We ran DFT (PBE) on O3TiV (R3c, #161) (under biaxial strain of -2% in the (10-10) plane) and found that its cell volume per atom is 10.1 Å3/atom.

When Mg2Al5 (I4/mmm) (-2.4% uniaxial strain along [110]) is calculated with PET-OMAD-S (machine-learned potential), the cell volume per atom is 17.5 Å3/atom.